Simulation summary

| Compound | Space group | System | Method | Result |
|---|---|---|---|---|
| CaPS₃ | R3̄ | +4.5% uniaxial strain along [1-100] | HSE06+BSE | binding energy of the lowest Q = 0 exciton 0.610 eV; n at 589 nm including e–h interaction 2.371 |
| HgMgSeTe | Pmm2 | on the lattice of CdHgSeTe | DFT-PBEsol | calculated direct band gap 0.328 eV |
| Nb₂PtS₆ | C2/m | at 3 GPa | r²SCAN+D3(BJ) | density of states within about 0.2 eV of the Fermi energy 0.138 states/eV per atom |
| FeCaOTe | P2₁/m | - | TASK | largest on-site spin moment 3.562 μB |
| Nb2Co3Cu | R-3m | - | SevenNet-0 (machine-learned potential) | V/N 13.0 Å³/atom |
| Au₈TaZr | P4/m | - | DFT (r2SCAN) | V/N 17.7 Å³/atom |
| Pt₄FeNi₃ | P4/mmm | - | PET-OMat-S (machine-learned potential) | lowest zone-centre optic mode frequency (negative when imaginary) 53.00 cm^-1 |
| PbH₃BrClF | Pnma | at 1 GPa | SOGGA11 | directionally averaged hole effective mass (harmonic mean) 2.943 mₑ |
| Al₆Ga₂Mn | P6̄2m | -2% uniaxial strain along [0001] | hybrid DFT (HSE06) | calculated bandgap 0.00 eV |
| Sc4Ag2HgAl | R-3m | - | hybrid DFT (HSE06) | enthalpy of formation -0.42 eV atom⁻¹ |
| Hg2GeTe4 | I-42m | - | DFT (r2SCAN) | V/N 35.2 Å³/atom |
| Bi₂CN₂O₂ | P6₃/mmc | - | DFT-PBEsol | lowest zone-centre optic mode frequency (negative when imaginary) 21.67 cm^-1; average high-frequency dielectric constant 6.587; zero-frequency electronic refractive index (directional average) 2.566; refractive index difference ne − no 0.575 |